Zn4SSe3 (space group Pmm2) was studied in rev-vdW-DF2, where its volume equals 21 Å³/atom.
Within HSE06@PBE, Mo1 O12 Te3 (space group R-3, #148) ((0001) biaxial strain, ε∥ = +1%, ε⊥ = 0) is found to have a calculated smallest direct gap of 3.015 eV.
Within PBEsol, As1 Li6 O8 Sb1 (space group P2, #3) is found to have a formation energy of -1.9 eV/atom.
Within MACE-MPA-0 (machine-learned potential), Fe1 Mn1 Pt2 (space group Pmmm, #47) (uniaxially strained by -1.6% along [010]) is found to have an energy relative to the unstrained cell of 0.752 meV/atom and a uniaxial stress, positive in tension of -1.252 GPa.
Within PBEsol, Cd2 S3 Zn1 (space group C2, #5) ((001) plane strained biaxially by +2%) is found to have a hole mass (harmonic mean over directions) of 0.295 m_e, an energy relative to the unstrained cell of 4.294 meV/atom and a mean in-plane stress, positive in tension of 1.591 GPa.
SrRuO3 (space group Pm-3m) (on the lattice of SrHfO3) was studied in SCAN, where its magnetic moment equals 0.5 μB/atom. Measurements on unstrained SrRuO3 (Pnma) find a saturation moment per atom of 0.32 μB.
Fe3 Sb1 (space group Pm-3m, #221) was studied in PBE, where its spin polarisation near the Fermi level equals -40.79 %, its largest spin moment on one atom equals 2.657 μB, its shear modulus (Hill average) equals 52.64 GPa, its Young's modulus (Hill average) equals 137.7 GPa, its elastic constant C11 equals 158.8 GPa and its elastic constant C12 equals 99.73 GPa.
orthorhombic GeS (space group Pnma, #62) ((100) biaxial strain, ε∥ = +3%, ε⊥ = 0) was studied in rev-vdW-DF2, where its calculated band gap equals 1.3 eV. In the lab, unstrained GeS (Pnma) shows a band gap of 1.6 eV.
Hf2TiN2O (space group I4/mmm) was studied in SevenNet-l3i5 (machine-learned potential), where its bulk modulus equals 245 GPa.
Within HSE06@PBE, As3 Ga2 In1 (space group C2221, #20) is found to have a calculated smallest direct gap of 0.801 eV.
Bi3 Sb1 Te6 (space group R3m, #160) ((0001) plane strained biaxially by -3%) was studied in GFN1-xTB (tight binding), where its volume equals 29 Å³/atom.
Er1 Fe1 Rb1 Se3 (space group Cmcm, #63) was studied in PBE, where its lattice constant a equals 4.108 Å, its lattice constant b equals 15.64 Å and its lattice constant c equals 10.73 Å.